{"compound": "InGaAs2 (110)", "space_group": "Pmc2_1", "system": "10.7 Å thick layer", "method": "PET-OMat-S (machine-learned potential)", "surface formation energy [J/m^2]": 0.4}